r2SCAN on HSE06 geometries run on 2H-AlN, germanium replacing aluminum adjacent to titanium replacing aluminum, charge -1, spin 1/2, about Cs symmetry, nucleus: Al with 4 N at 1.83 to 1.91 Å, 3.29 Å from the atom with the most spin, mean of 2 alike finished: quadrupole coupling eQVzz/h of ²⁷Al = -5.47 MHz, net spin on the atom (in its Voronoi cell) = 0.003 electrons
r2SCAN + harmonic transition-state theory run on Ta₂AlC (space group P6₃/mmc, no. 194), diffusion of interstitial chlorine, along the fastest diffusion direction, in the (001) plane (remark: not checked against measurements) finished: log10 of the diffusivity in m²/s (100 °C) = -38.7, log10 of the diffusivity in m²/s (400 °C) = -24.1, log10 of the diffusivity in m²/s (800 °C) = -17.3, activation energy of diffusion (Arrhenius slope at 400 °C) = 2.43 eV, log10 of the diffusion prefactor D0 in m²/s (400 °C) = -5.9
HSE06 on r2SCAN geometries run on amorphous oxide of Ga and Zn in the atomic ratio 1:2, O atom (bonded to 4 Zn; 2.73 Å from the defect) at an O vacancy holding two H (charge +2; as one H on metal and a hydroxyl; the missing O was bonded to 4 Zn; nearest metals Zn at 1.8 Å, Zn at 1.9 Å, Zn at 2.1 Å, Zn at 2.4 Å and Zn at 3.4 Å) (remark: such values missed their lab check; a learned potential made the glass) finished: quadrupole coupling C_Q of ¹⁷O = 3.69 MHz
r2SCAN on HSE06 geometries run on monoclinic HfO₂, tin replacing hafnium adjacent to copper at an interstitial site, charge 0, spin 1/2, about C1 symmetry, nucleus: Cu with 3 O at 1.97 to 2.03 Å, 1 Sn at 2.45 Å and 2 Hf at 2.75 Å, part of the defect, 2.45 Å from the atom with the most spin (remark: transition-metal guests' couplings missed their lab check; this charge is never the stable one; much of the isotropic part may be the PAW potential's error; the orbital term is left out, and may be large) finished: isotropic ⁶³Cu hyperfine coupling a = 276 MHz
r²SCAN run on amorphous oxide of In and Zn in the atomic ratio 2:1, In atom (bonded to 5 O and 1 H; to 6 O without the defect; 1.94 Å from the defect) at an O vacancy holding two H (charge +2; as one H on metal and a hydroxyl; the missing O was bonded to 4 In; nearest metals In at 1.9 Å, In at 2.0 Å, In at 2.4 Å, In at 2.6 Å and In at 3.3 Å) (remark: such values missed their lab check, which had only other elements; a learned potential made the glass; includes a lasting rearrangement of the glass) finished: quadrupole coupling C_Q of ¹¹⁵In = -212 MHz, field-gradient asymmetry η = 0.63
r²SCAN run on amorphous 3:1:1 indium-gallium-zinc oxide, O atom (bonded to 3 In and 1 Ga; 3.47 Å from the defect) at an O vacancy with one H 2.2 Å away (charge -1; as H on metal; the missing O was bonded to 4 In; the metals nearest to the vacant site are In at 1.8 Å, In at 2.0 Å, In at 2.4 Å, In at 2.6 Å and In at 3.7 Å) (remark: such values missed their lab check; a learned potential made the glass; it may ionize in a larger cell; metals trap two of the electrons, and in HSE06 such forms are almost never as stable as charge +1) finished: quadrupole coupling C_Q of ¹⁷O = -2.11 MHz, field-gradient asymmetry η = 0.85
ωB97M-V/SMD//B3LYP-D4 run on the aqueous cleavage of the Al-N bond of AlCl2(H2O)-NH2 (a cluster model of AlN) by HF, 3 further explicit waters, etchant at 1 mol/L, a path on which the metal first binds the new group (remark: this method missed its lab check; the metal has fewer neighbors than in many solids, so may react far more easily than its film; the metal may hold too few waters; ωB97M-V's barriers on metals are below measured ones) finished: Gibbs energy barrier at 25 °C (largest rise from the reactants or any minimum reached first) = 57.4 kJ/mol, log10 of the Eyring rate per bond in s⁻¹ (25 °C, 1 mol/L of etchant) = 2.7
PBEsol ΔSCF on HSE06+D3(BJ) geometries run on amorphous Al₂O₃ on single-layer MoS₂, Mo atom (bonded to 5 S at 2.36 to 2.38 Å; 2.3 Å from the defect's centre; 3.0 Å into the monolayer MoS2 from the other interface) at an S vacancy (charge -1; spin moment 1 μB; 1.6 Å into the monolayer MoS2 from the interface) in a stack (remark: atoms' shifts narrowly missed their lab check; one small model of the interface; includes a move of the unpaired electrons, which photoemission may not show) finished: final-state (screening) part of the Mo 3d shift (relative to the same atom without the defect) = -0.20 eV
binary-encounter-Bethe (BEB) theory on G0W0 levels//ωB97X-D3(BJ) run on gaseous PH, name: phosphorus monohydride (remark: not checked against measurements) finished: electron-impact ionization rate coefficient (Maxwellian electrons, kT = 2 eV) = 1.8e-16 m³/s, electron-impact ionization rate coefficient (Maxwellian electrons, kT = 3 eV) = 1.4e-15 m³/s, electron-impact ionization rate coefficient (Maxwellian electrons, kT = 5 eV) = 8.3e-15 m³/s, electron-impact ionization rate coefficient (Maxwellian electrons, kT = 10 eV) = 3.8e-14 m³/s
HSE06 on r2SCAN geometries run on amorphous In2O3, O atom (bonded to 4 In; 3.22 Å from the defect) at an O vacancy (charge +2; the missing O was bonded to 4 In; nearest metals In at 2.5 Å, In at 2.5 Å, In at 2.5 Å, In at 2.7 Å and In at 3.5 Å) (remark: such values missed their lab check; a learned potential made the glass) finished: quadrupole coupling C_Q of ¹⁷O = 2.21 MHz
r2SCAN+rVV10 run on amorphous SiO₂ surface model (OH coverage = 4.1 nm⁻²), band of the antisymmetric C-H stretch of CH3 bonded to C (2 modes per cell) at the reacting site before the step O-H* + O-Ru(EtCp)* → (O)2Ru* + EtCpH (earlier: Ru(EtCp)(dmpd) binds at O-H and loses dmpd as Hdmpd; dmpd = 2,4-dimethylpentadienyl), in-plane cell area of 1.5 nm² (remark: such values missed their lab check in r2SCAN+rVV10; one small patch, and a learned potential made the glass) finished: harmonic wavenumber of the band's lowest mode = 3095 cm-1, harmonic wavenumber of the band's highest mode = 3106 cm-1
RPBE on r2SCAN geometries run on Zr on Cu's site in amorphous Cu50Zr50, mean over sites (remark: not checked against measurements; a learned potential made the glass) finished: substitution energy (against bulk Zr and bulk Cu) = 1.15 eV